DFT results

When W transport along the (112̄1)/[11̄00] symmetric tilt grain boundary in hexagonal close-packed Ru is calculated with r2SCAN (remark: this method missed its lab check), the E(substitutional W) − E(most stable W state there) is 0.00 eV and the substitutional tungsten–ruthenium vacancy pair energy relative to the most stable tungsten state there is 1.75 eV.